DD-PBE0 on HSE06 geometries gives the Ti–Be complex (Ti$_\text{Al}$–Be$_\text{Al}$) in w-aluminium nitride (charge +1, spin 1/2, about Cs symmetry, nucleus: Al with 4 N at 1.87 to 1.89 Å, 1.89 Å from the atom with the most spin) (remark: the isotropic part lacks core polarization) an isotropic hyperfine parameter a for ²⁷Al of -27.5 MHz and a ²⁷Al dipolar hyperfine coupling b (A$_{∥}$ = a$_{iso}$ + 2b) of 1.13 MHz.
r2SCAN+rVV10 predicts that one NH3 molecule in borosilicate glass with four B to 15 Si (modelled as Si30B8O72) (at one cell's bottleneck, in a ring of 8 Si, 2 B and 10 O atoms, centred 2.02 Å from the nearest atom of the undisturbed glass, closest contact H to O 2.28 Å) (remark: the glass is a bond-switching model) has a hop distance over the barrier of 3.0 Å, a maximum net displacement of a glass atom in the jump over the barrier of 0.4 Å, a single-hop migration barrier from the shallower site (coarser settings) of 0.49 eV and a single-hop migration barrier from the deeper site (coarser settings) of 1.02 eV.
ωB97M-V/SMD//B3LYP-D4 gives the second intermediate in the aqueous cleavage of the Ge-Ge bond of GeH2(OH)-GeH3 (a cluster model of germanium) by water (helped by NH3) (3 further explicit waters, etchant at 1 mol/L, associative path; at this point: with the bond broken and a new group on the center) an IAO charge on the central Ge atom of 1.16 e and a q$_{IAO}$(leaving Ge) of -0.39 e.
hybrid DFT (HSE06) predicts that H interstitial in amorphous In-Ga-Mg-O (In:Ga:Mg = 1:1:1) (154-atom sample no. 2, Fermi level at the conduction band minimum, against ½H2) (remark: a learned potential made the glass; the activation energy is too high, to judge by measurements on In-Ga-Zn oxides) has a combined formation (lowest) and long-range migration energy, E$_{f}$ + E$_{b}$, in the +1 charge state of 0.61 eV.
hybrid DFT (HSE06) predicts that a Si atom (bonded to 3 O at 1.56 to 1.58 Å; 2.3 Å from the defect's centre; 5.8 Å into the amorphous SiO2 from the interface at the Si face (0001) of 4H-SiC) at an O vacancy (charge +2; 3.9 Å into the amorphous SiO2 from the interface at the Si face (0001) of 4H-SiC) in a stack of nitrided SiO2 on the polar faces of 4H-SiC (remark: one small model of the interface) has an IAO-derived net atomic charge q(Si) in the ground state of 1.92 e.
ωB97X-D3(BJ) gives the gas-phase ligand exchange MnCp2 + AlH3 → MnHCp + AlH2Cp a r(Mn–H) for the bond formed in the first product of 1.66 Å, a Mayer bond order (MBO) of the newly formed Mn–H bond in the first product of 0.98, a Mn Hirshfeld charge (first product) of 0.33 e, an Al–C internuclear separation for the new bond in the second-listed product of 2.23 Å, a MBO(Al–C) for the new bond in the second product of 1.88 and a Hirshfeld (stockholder) charge on the second product's Al atom of 0.40 e.
r2SCAN+rVV10//rev-vdW-DF2 gives Ir(100) with adsorbed SiH$_{3}$OC(CH$_{3}$)(CHC(CH$_{3}$)(O)) (remark: the same calculation in rev-vdW-DF2 missed its lab check on binding energies; a lower, chelated state may have been missed) a Gibbs adsorption energy within the harmonic approximation at 200 °C and 10 Pa of -1.04 eV, a Gibbs adsorption energy within the harmonic approximation at 300 °C and 10 Pa of -0.73 eV and a Gibbs adsorption energy within the harmonic approximation at 400 °C and 10 Pa of -0.42 eV.
DFT (r2SCAN) predicts that an O atom (bonded to 3 In and 2 Zn; 3.33 Å from the defect) at an O vacancy (charge +2; the missing O was bonded to 4 In; nearest metals In at 2.4 Å, In at 2.4 Å, In at 2.5 Å, In at 2.6 Å and Zn at 3.7 Å) in amorphous In-Zn oxide (In:Zn = 5:1) (remark: such values missed their lab check; a learned potential made the glass) has a ¹⁷O quadrupole coupling constant (C_Q) of 2.70 MHz and an asymmetry η$_{Q}$ of the quadrupole coupling tensor of 0.66.
r2SCAN+rVV10 predicts that the reaction Zn-O + HF → Zn-F + H-O of one molecule with one Zn-O bond in Zn$_{2}$SiO$_{4}$ in the amorphous state (at one 2.04 Å bond picked for a low transition state, with the attacked Zn bonded to 5 O, and the leaving O to 1 Si and 2 Zn at angles of 104° and 125° to the bond, in the product) (remark: a learned potential made the glass; other bonds change too; the molecule falls apart with no barrier) has a QTAIM charge of the attacked Zn center of 1.39 e, a Bader charge on the leaving O atom of -1.48 e, a net atomic charge of the molecule's F from Bader analysis of -0.78 e and a q$_{Bader}$(transferred H) of 0.68 e.
RPBE on r2SCAN geometries gives Cd migration by the interstitial mechanism in MoSi2 [I4/mmm] (remark: not checked against measurements; may not be converged with the cell's size; a lower, disordered structure isn't counted) a solution energy at the highest saddle point, relative to bulk Cd of 8.25 eV.
HSE06 on r2SCAN geometries gives an O atom (bonded to 2 In and 1 Ga at 1.89 to 2.13 Å) in amorphous In-Ga oxide (In:Ga = 1:2) (defect-free, quenched sample 7) (remark: such values missed their lab check; a learned potential made the glass) a ¹⁷O quadrupole coupling constant (C_Q) of 5.74 MHz.
r2SCAN+rVV10 gives the polar Pca2₁ phase of HfO$_{2}$ with 6.25 cat.% Sn ((111) film at 0% biaxial strain, one quasi-random Hf30Sn2O64 cell, uniform polarization reversal through the tetragonal structure) a volume per cation site at the transition state of 33.36 Å³ and a calculated bandgap (at the transition state) of 4.75 eV.
ωB97M-V/SMD//B3LYP-D4 gives hydrolytic cleavage of the germanium–silicon bond of the SiGe model compound Ge(SiH$_{3}$)(OH)$_{2}$-SiH$_{3}$ by H2O in an aqueous medium (2 further explicit waters, in pure water, direct path with no adduct) (remark: this method missed its lab check) an E$_{el}$(reactant complex) − E$_{el}$(separated reactants) of -38.4 kJ mol⁻¹, an electronic energy of TS1 relative to separated reactants, Ge–O forming and Ge–Si breaking of 115.4 kJ mol⁻¹, an electronic energy of intermediate IM (target bond cleaved, entering group bonded to the central atom) measured from the separated-reactant limit of 113.7 kJ mol⁻¹, an electronic energy change from the isolated reactants to transition state 2 (2 transfers of hydrogen) of 115.9 kJ mol⁻¹ and an electronic energy of the post-reaction complex with respect to the separated reactants of -54.5 kJ mol⁻¹.
G0W0@ωB97X-D3(BJ)//ωB97X-D3(BJ) gives gaseous TiCl2(OH) (name: dichloro(hydroxo)titanium) (remark: not checked against measurements) a binding energy of the occupied level numbered 1 from the HOMO, degenerate sets counted once of 9.1 eV, a binding energy of the occupied level numbered 2 from the HOMO, degenerate sets counted once of 11.6 eV, a binding energy of the occupied level numbered 3 from the HOMO, degenerate sets counted once of 12.1 eV, a binding energy of the occupied level numbered 4 from the HOMO, degenerate sets counted once of 12.6 eV, a binding energy of the occupied level numbered 5 from the HOMO, degenerate sets counted once of 13.2 eV and a binding energy of the occupied level numbered 6 from the HOMO, degenerate sets counted once of 13.2 eV.
DFT (r2SCAN) predicts that Co in an interstitial position in orthorhombic ordered Mg$_{0.5}$Zn$_{0.5}$O [Pmc2$_{1}$] (an ordered alloy) has a Bader charge of the Co atom in charge state +2 of 1.21 e, a Bader charge of the Co atom in charge state +1 of 0.67 e and a Bader charge of the Co atom in charge state 0 of 0.33 e.
transition-state theory on PBE0-D3(BJ) on r2SCAN+rVV10 geometries predicts that one H2O molecule in ZnSnO$_{3}$ in the amorphous state (remark: not checked against measurements; a learned potential made the glass; for the intact gas, which may also react with the glass; may be too low, as a cell with no path isn't counted; uncertain by an order of magnitude or more; a real film may be far more permeable) has a log10 permeation coefficient in mol/(m·s·Pa), 200 °C, low-pressure limit, single-cell median of -44.5 and a log10 permeation coefficient in mol/(m·s·Pa), 400 °C, low-pressure limit, single-cell median of -36.2.
DFT (r2SCAN) gives a Zn atom (bonded to 3 O at 1.89 to 1.96 Å) in Ga-Zn-O in the amorphous phase (Ga:Zn at. ratio 1:2) (defect-free, quenched sample 6) (remark: such values missed their lab check; a learned potential made the glass) a ⁶⁷Zn quadrupole coupling C_Q (eQV_zz/h) of 48.2 MHz and an asymmetry η$_{Q}$ of the quadrupole coupling tensor of 0.36.
RPBE gives N2H4 adsorbed on bare Ti(0001) (coverage 0.84 per nm², intact) (remark: the slab's magnetism is unchecked; at best metastable, as a reacted form is lower in r2SCAN+rVV10) a minimum N-Ti distance between adsorbate N and surface Ti of 2.34 Å.
HSE06+D3(BJ) predicts that a near-interfacial O_i defect in the a-SiO$_{2}$/single-layer MoS$_{2}$ heterostructure (0.1 Å into the monolayer MoS2 from interface 1, bonded to 1 S at charge 0, bonded to 1 S at charge -2, Fermi level at the VBM of monolayer MoS2, against O2 molecules) (remark: one site in one model; not checked against measurements) has an E$_{f}$ (q = 0) of -0.75 eV.
r2SCAN+rVV10 gives the reaction NH3(g) + C2H5* → NH2* + C2H6(g) (exchange with a surface group; the molecule's H atom bonds to the surface group's C atom, and the rest of the molecule stays on the surface) at a surface In atom on InN(0001) with H background coverage around the reaction site (H on three top atoms in four, a neighbouring In bears H, 1.30 nm² cell) (remark: not checked against measurements) an activation energy with respect to the adsorbed reactant of 1.43 eV, an E$_{TS}$ − E(separated reactants) of -0.15 eV and a reverse reaction barrier relative to the adsorbed product state of 0.50 eV.
ωB97X-D3(BJ) gives gaseous Pt(OH)(acac)⁻ (doublet, anion of: (acetylacetonato)(hydroxo)platinum) a shortest Pt–O bond length (central atom to ligand) of 1.990 Å, a largest Pt–O separation between centre and ligand of 2.298 Å, an O-Pt-O bond angle (min.) of 85 degrees and a largest oxygen–platinum–oxygen bond angle of 169 degrees.
r2SCAN+rVV10 predicts that the band of the torsion of OH bonded to Hf (one mode per cell) at the reacting site before the step O-H* + ZrCl4 → O-ZrCl3* + HCl on hydroxylated m-HfO$_{2}$(-111) with 2.3 terminal and 2.3 bridging OH groups per nm² (1.3 nm² cell) (remark: such values missed their lab check in r2SCAN+rVV10) has a harm. freq. of 534 cm-1 and a vibrational wavenumber in the harmonic approximation with hydrogen exchanged for deuterium of 403 cm-1.
DFT (r2SCAN) predicts that a Ga atom (bonded to 5 O; 3.38 Å from the defect) at an O vacancy holding one H (charge -1; as H on metal; the missing O was bonded to 2 Ga and 1 Zn; nearest metals Ga at 1.8 Å, Ga at 1.8 Å, Zn at 2.4 Å, Zn at 3.0 Å and Zn at 3.3 Å) in Ga-Zn-O in the amorphous phase (Ga:Zn at. ratio 1:1) (remark: not checked against measurements; a learned potential made the glass; metals trap two of the electrons; without the cell's charged background, about 0.2 eV higher per unit of positive charge; with the core hole its sign may differ) has an initial-state Ga 1s core-level shift (CLS) from the mean Ga binding energy in the defect-free film of -0.31 eV and an initial-state contribution to the Ga 1s binding energy shift, referenced to the same atom with no defect present of -0.09 eV.
optB88-vdW//rev-vdW-DF2 predicts that the reaction H2* → 2 H* on Ru(10-15) precovered with 1.2 cymene per nm² (1.69 nm² cell, cymene: p-cymene) (remark: the same calculation in rev-vdW-DF2 missed its lab check on clean surfaces' barriers) has an E$_{a}$,rev (from separately adsorbed products) of 1.08 eV and an apparent activation energy relative to the gas-phase reactant of -0.64 eV.